Simulation summary

| crystal | space group | functional | remark | Bi2Se2Te–Bi2S2Te mixing energy (R-3m endmembers as reference) [meV per atom] |
|---|---|---|---|---|
| ordered Bi2Se1.5S0.5Te | Pm, monoclinic | DFT-LDA | doubtful: it includes the strain energy of another functional's geometry | 0.532 |
| Bi2SeSTe | Cm | r2SCAN0+SOC | doubtful: it includes the strain energy of another functional's geometry | 0.704 |